At the r2SCAN+rVV10 level, a free-standing ZrO2 slab (parent phase: monoclinic P21/c, orientation: (111), cation layers: 5) (clean surface) (remark: not checked against measurements) shows a tensile surface stress along the 7.33 Å in-plane lattice vector (compression negative) of 4.41 N/m, a surface stress τ transverse to the 7.33 Å unit-cell edge (τ > 0 tensile) of 1.80 N/m and an absolute off-diagonal component of the surface stress tensor, with one axis along the 7.33 Å cell edge of 1.36 N/m.